DFT results

Task: estimate the HSE result for near-interface Al_In plus H in an a-HfO₂/a-In₂O₃ stack (a-In₂O₃ side of interface 1, d = 3.0 Å) (remark: one site in one model; one charge is only metastable; the glass itself may hold the carrier; this method missed its lab check).
Answer: (+3/+2) charge transition level above the a-In₂O₃ VBM 2.11 eV